Computed values

Mn2P in P4/nmm; HSE (remark: not the ground state; doubtful); bulk modulus: 71 GPa
rhombohedral ZnHf₂N in #166, +2.4% biaxial strain in the (0001) plane, other dimensions held; r²SCAN; mean distance to the nearest neighbour: 2.426 Å; shortest distance from N to its first shell of neighbours: 2.264 Å; longest distance from N to its first shell of neighbours: 2.264 Å
tetragonal PdTi₂ScN in #140; rSCAN; density of states within about 0.2 eV of the Fermi level: 0.474 states/eV per atom
orthorhombic Nb₂V₂CN₃ in #38; HSE; calculated band gap: 0.00 eV
orthorhombic ordered Mg₀.₂₅Zn₀.₇₅Se₀.₂₅S₀.₅Te₀.₂₅ in #38; PET-MAD-S 1.6 (machine-learned potential); volume: 23.3 Å³ per atom
orthorhombic AuBa₂O₃ in #71; MACE-MPA-0 (machine-learned potential); shear modulus (Hill average): 31.20 GPa; Young's modulus (Hill average): 81.44 GPa; Poisson's ratio (Hill average): 0.305; longitudinal speed of sound in a polycrystal: 3.835 km/s; transverse speed of sound in a polycrystal: 2.031 km/s; elastic Debye temperature: 253.2 K
rhombohedral ScSn₂SbS₅ in #160; HSE (remark: doubtful: it includes the strain energy of another functional's geometry); energy of formation: -0.76 eV per atom
SrGeP2O8 in C2/m, -0.5% uniaxial strain along [010]; r²SCAN; lattice constant a: 7.868 Å; lattice constant b: 5.065 Å; lattice constant c: 7.361 Å; density: 3.976 g/cm³; mean distance to the nearest neighbour: 1.645 Å; shortest distance from Ge to its first shell of neighbours: 1.828 Å
rhombohedral Ga₂B₂P₃Sb in #160; SCAN (remark: doubtful); mean electron mass: 0.23 electron masses
orthorhombic Pd₅Hf in #65; PBEsol+SOC; density of states within about 0.2 eV of the Fermi level: 0.459 states/eV per atom
rhombohedral Bi₄Ga₄HgTe in #160, on the lattice of HgGa4Sb4Te; HISS; density of states within about 0.2 eV of the Fermi level: 0.015 states/eV per atom
trigonal Zn₂AgPd₂Ca in #164; SevenNet-l3i5 (machine-learned potential); energy of formation: -0.48 eV per atom
rhombohedral InLaTe₂ in #160, -2% uniaxial strain along [11-20]; PET-MAD-S 1.6 (machine-learned potential); volume: 38.0 Å³ per atom
tetragonal Zn₄BeS₅ in #119; r²SCAN; static permittivity: 8.4
cubic CoRhP in #216; r²SCAN (remark: without LO-TO splitting); top optical phonon: 367 cm⁻¹
trigonal MoZrSe₃Te in #156, at 2 GPa; BEEF-vdW; density of states within about 0.2 eV of the Fermi level: 0.472 states/eV per atom
tetragonal TaNaCs₂Se₄ in #121; GGA-PBEsol; elastic constant C13: 3.77 GPa; elastic constant C33: 40.23 GPa; elastic constant C44: 1.49 GPa; Poisson's ratio (Hill average): 0.358
monoclinic Rb₂SeBr₄I₂ in #12; BEEF-vdW; lowest optical phonon at the zone centre (negative if imaginary): 11.49 cm⁻¹
monoclinic AlAuS₂ in #13, +0.75% uniaxial strain along [001]; HSE; lowest optical phonon at the zone centre (negative if imaginary): 45.93 cm⁻¹
monoclinic LuY₃O₈ in #8; r²SCAN; mean distance from Y to its 7 nearest neighbours: 2.323 Å; mean distance from Lu to its 7 nearest neighbours: 2.293 Å
ilmenite TiMgO₃, -2.4% uniaxial strain along [1-100]; GGA-PBEsol; energy relative to the unstrained cell: 4.756 meV/atom; uniaxial stress, positive in tension: -6.223 GPa
MgAg2SiTe4 in I-42m, -3% biaxial strain in the (100) plane, other dimensions held; r²SCAN; lowest optical phonon at the zone centre (negative if imaginary): 18.70 cm⁻¹
BaPbNb2N2O4 in I4mm; TM; volume: 14.2 Å³ per atom
ScHfTi2C4 in P2/m; SevenNet-l3i5 (machine-learned potential); shear modulus (Hill average): 163.0 GPa; Young's modulus (Hill average): 391.5 GPa; Poisson's ratio (Hill average): 0.201; longitudinal speed of sound in a polycrystal: 8.057 km/s; transverse speed of sound in a polycrystal: 4.929 km/s; elastic Debye temperature: 720.8 K